DFT results

Crystal	Case	Theory	Remark	Minimum segregation energy over all sites, relative to a substitutional site in bulk MoSi$_2$ (negative if bound) [eV]
C11b MoSi$_2$ with As substituted on Si sites at the (114)[1$\bar{1}$0] symmetric tilt grain boundary	one solute per 0.81 nm² of boundary area	r²SCAN	not checked against measurements	-0.57